Within r²SCAN, In₈IrLa₂ (space group P4/mmm) (+2% [110] uniaxial strain, lateral dimensions fixed) is found to have an average nearest-neighbor distance ⟨dNN⟩ of 3.094 Å, a minimum distance from In to its nearest neighbors of 2.801 Å and a largest In–ligand distance in the first coordination shell of 3.413 Å.
S₃W₂ (space group P2₁/m) (+1% biaxial (001) strain at constant perpendicular cell length) was studied in GFN1-xTB (tight binding), where its density of states N(E) averaged over approximately EF ± 0.2 eV equals 0.249 states/eV per atom, its total energy per atom referenced to zero strain equals 2.228 meV per atom and its mean in-plane stress σ∥ (positive = tensile) equals 2.159 GPa.
Within PBEsol, SnTaTi₂ (space group P4₂/mmc) (+2% biaxial (001) strain at constant perpendicular cell length) is found to have a density of states N(E) averaged over approximately EF ± 0.2 eV of 1.679 states/eV per atom, a total energy per atom referenced to zero strain of 14.65 meV per atom and a mean in-plane stress σ∥ (positive = tensile) of 6.182 GPa.
Au₂F₆Mn (space group C2/m) was studied in PBEsol, where its cell volume per atom equals 15.5 A^3/atom.
Within HSE06, GaSbSc₂ (space group Cmcm) (-3.6% [001] uniaxial strain) is found to have a cell volume per atom of 22.4 A^3/atom.
HfN₄Sc₃ (space group Cmmm) (-1% [001] uniaxial strain) was studied in PBEsol, where its cell volume per atom equals 11.1 A^3/atom.
Within HLE16, HgLi₂Se₃SiTe (space group P1) (P1 configuration, 50% heteroatomic pairs) is found to have an average electron effective mass of 0.26 m0.
Al₄B₂P₃Sb₃ (space group P4̄m2) was studied in mTASK (remark: doubtful: the gap is so narrow that the bands may be inverted), where its hole conductivity effective mass (directional harmonic mean) equals 0.321 m0.
Within r²SCAN+D3(BJ)-ATM+SOC, α-Pt₂Si (biaxially strained by +1.2% in the (100) plane) is found to have a density of states N(E) averaged over approximately EF ± 0.2 eV of 0.247 states/eV per atom, a mean carrier speed at the Fermi energy of 10.16 10⁵ m/s, a total energy per atom referenced to zero strain of 3.523 meV per atom and a mean in-plane stress σ∥ (positive = tensile) of 2.903 GPa.
Within PBEsol, CaV3O8 (space group P21/m) is found to have a max. atomic spin moment ms of 0.524 Bohr magnetons.
Within PBEsol, Al₄AsP₂Sb (space group P3m1) is found to have a single-crystal elastic constant C13 of 37.37 GPa, a single-crystal elastic constant C33 of 147.7 GPa, a single-crystal elastic constant C44 of 29.10 GPa, a Poisson's ratio (Hill) of 0.281, a Vickers hardness (empirical model) of 5.570 GPa and a longitudinal wave speed cL in a polycrystal of 6.064 km s⁻¹.
Within SevenNet-l3i5 (machine-learned potential), GdMn₂Si₂ (space group I4/mmm) (biaxially strained by +0.8% in the (001) plane) is found to have a cell volume per atom of 16.0 A^3/atom.
Within r²SCAN, PbS₇SeZn₇ (space group P3m1) is found to have a cell volume per atom of 21.3 A^3/atom.
Within PBEsol+D3(BJ), AgSn (space group P6₃/mmc) (remark: doubtful: it includes the strain energy of another functional's geometry) is found to have an energy relative to the CsCl-type phase of -69.41 meV per atom.
BaHfO₆Ti₂ (space group P4/mmm) was studied in r²SCAN, where its theoretical energy gap equals 0.00 eV.
ClNPd₂ (space group P6̄m2) was studied in PBEsol, where its density of states N(E) averaged over approximately EF ± 0.4 eV equals 0.859 states/eV per atom.
NbIrCu4 (space group F-43m) was studied in r²SCAN, where its E_f equals -0.16 eV/atom.
Within HSE06+BSE, GeBr4 (space group I-42m) (at 1.5 GPa) is found to have a binding energy E_bind of the lowest momentum-direct exciton of 1.537 eV, an energy of the lowest optically active exciton of 3.251 eV and a n_BSE(589 nm) of 2.042.
Co₅Cu₇ (space group Cmmm) was studied in PBEsol, where its B0 equals 194 GPa.
Within r²SCAN, Ge₄Pb₅Si₇ (space group Pm) is found to have a minimum distance from Pb to its nearest neighbors of 2.601 Å and a largest Pb–ligand distance in the first coordination shell of 3.517 Å.
Within optPBE-vdW, Si₁₀TaTi₂V₂ (space group I4/mmm) is found to have a density of states N(E) averaged over approximately EF ± 0.4 eV of 0.526 states/eV per atom.
FLuO (space group R3̄m) (in the DyOF lattice) was studied in HISS, where its theoretical Eg (direct) equals 7.543 eV.
In experiments on Se2Ta (3R, R3m) at ambient pressure, a = 3.437 Å and the density is 8.6 g/cm³. Within r²SCAN+D3(BJ), 3R-Se₂Ta (pressure: 8 GPa) is found to have an a-axis lattice constant of 3.363 Å, a c-axis lattice parameter of 17.94 Å, a ρ_calc of 9.608 g cm⁻³, an average nearest-neighbor distance ⟨dNN⟩ of 2.555 Å, a minimum distance from Ta to its nearest neighbors of 2.553 Å and a largest Ta–ligand distance in the first coordination shell of 2.559 Å.
C₄H₉Cl₂F₃O₃PTeSb (space group P2₁/c) was studied in optB88-vdW, where its theoretical energy gap equals 2.35 eV.
Ba₃O₉Sc₄ (space group R3̄) was studied in PBEsol0, where its theoretical energy gap equals 5.82 eV.
Within MACE-MPA-0 (machine-learned potential), Co₄Ni₃Ru (space group Pmmm) is found to have a G_VRH of 117.7 GPa, a modulus of elasticity (Hill average) of 300.3 GPa, a Poisson's ratio (Hill) of 0.276, a longitudinal wave speed cL in a polycrystal of 6.377 km s⁻¹, a polycrystalline transverse sound velocity of 3.550 km s⁻¹ and an elastic-constant Debye temperature TD of 523.0 K.
HfS₅TeW₂ (space group Cm) was studied in PET-MAD-S 1.6+D3(BJ) (machine-learned potential), where its B0 equals 40 GPa.
Nb5Ir4Pd (space group P4/mmm) (+2% uniaxial strain along [001], other dimensions held) was studied in MS0, where its density of states N(E) averaged over approximately EF ± 0.2 eV equals 0.822 states/eV per atom.
Within PBEsol, BaO₆Ru₂Sr (space group P6₃/mmc) (pressure: 6 GPa) is found to have a cell volume per atom of 12.3 A^3/atom.
CsBrCl2 (space group P63/mmc) (+3% biaxial strain in the (0001) plane, other dimensions held) was studied in r²SCAN, where its theoretical Eg (direct) equals 2.895 eV.
Within mBJ, Mg8SSe7 (space group P3m1) is found to have an average electron effective mass of 0.28 m0.
NiY₂Zn (space group P4/mmm) was studied in r²SCAN, where its elastic-constant Debye temperature TD equals 296.5 K.